Computed values

a-HfO2 (6.7 F/nm²), surface Hf atom (bonded to 6 O, and to F of the adsorbate; 3.8 Å below the adsorbate-free surface's top heavy atom; one of 2 alike) beside reacted NF3 (split into NO (with O from the slab, with no bond to the surface) and 3 × F (on Hf)), adsorbed at a surface density of 0.84 × 10¹⁴ per cm² by PBEsol ΔSCF on r2SCAN+rVV10 geometries (remark: its lab check passed, but had no case like this; one small patch, and a learned potential made the glass; the surface is metastable, as it has a lower form; other products may be lower; less sure for a transition metal in a compound) -> ΔBE(Hf 4f7/2) vs. the substrate peak 0.55 eV
interstitial hydrogen in low-density amorphous InGaZnO4 (4.75 g/cm³), structure 8, 168 atoms per cell, EF = EC, μ = ½E(H2) by HSE06 hybrid DFT (remark: a learned potential made the glass; the activation energy is too high, to judge by measurements) -> E_form,min + E_mig (long-range), charge +1 0.46 eV
Si–N hydrolysis at SiF2-NH in cyclic SiF2NH(SiH2NH)2 (silicon nitride cluster model, aq, H3PO4-assisted), with 3 extra explicit water molecules and 1 M etchant, via an associative route by r2SCAN-D4/SMD//B3LYP-D4 (remark: this method missed its lab check) -> fourth transition-state free energy with respect to infinitely separated reactants (2 hydrogen transfers, 25 °C) 11.8 kJ/mol, ΔG(INT4) vs. separated reactants (adduct, 25 °C) -41.8 kJ/mol, Gibbs energy of the fifth transition state relative to the separated reactants (Si-O breaks and 3 H transfers, 25 °C) 30.7 kJ/mol, relative free energy ΔG of the adduct IM5 at 25 °C (separated reactants taken as zero) 10.1 kJ/mol, Gibbs free energy of TS6 relative to separated reactants (H transfer, 25 °C) 10.4 kJ/mol, free energy of the sixth intermediate, an adduct, with respect to the isolated reactants at 25 °C 1.7 kJ/mol
Si(100)-(2×1)-H phase with all dimers doubly occupied as H–Si–Si–H, band of the symmetric C-H stretch of CH3 bonded to O (3 modes per cell) at the reacting site after the step Si-H* + Hf(OMe)4 → Si-Hf(OMe)3* + MeOH, 1.2 nm² surface cell by r2SCAN+rVV10 (remark: not checked against measurements; the product may have lower forms) -> integrated IR absorption intensity per cell, polarised along the surface normal 49 km/mol